Calculated properties

HgCd2S2Te (P3m1); r2SCAN; GH 14.41 GPa; isotropic Young's modulus in the Voigt–Reuss–Hill (VRH) scheme 39.53 GPa; elastic stiffness coefficient c11 76.04 GPa; elastic stiffness coefficient c12 41.86 GPa; elastic stiffness coefficient c13 36.23 GPa; elastic stiffness coefficient c33 81.59 GPa
4H-germanium; PET-MAD-S 1.6 (machine-learned potential); GH 36.21 GPa; isotropic Young's modulus in the Voigt–Reuss–Hill (VRH) scheme 90.37 GPa; energy relative to the P43212 phase -192.1 meV per atom; ν_VRH 0.248; empirical Vickers hardness estimate 5.467 GPa; polycrystalline longitudinal sound velocity 4.540 km/s; vs measured: Ge (Fd-3m): shear modulus 54.8 GPa, Young's modulus 131.6 GPa (isotropic aggregate from single-crystal elastic data), Poisson's ratio 0.28, Knoop hardness 750 kgf/mm², longitudinal speed of sound 5.18 km/s (293 K)